Calculated properties

Mn at the coincidence interface of Ir(111) with two sheets of graphene (one solute atom per 0.83 nm², matched at 13:16 surface cells, rotated by 13.9°, graphene strained by -0.5% and -0.5%) was studied in rev-vdW-DF2 (remark: not checked against measurements; an idealized interface, with no sites tried inside the graphene), where its minimum segregation energy over all sites, relative to a substitutional site in bulk Ir (negative if bound) equals -0.27 eV.